Calculated properties

[DFT (r2SCAN)] dialuminum tritelluride (space group Cc): volume = 33 Å³ per atom
[r2SCAN+rVV10] PuO2(SO4) (space group C2/c): volume = 15 Å³ per atom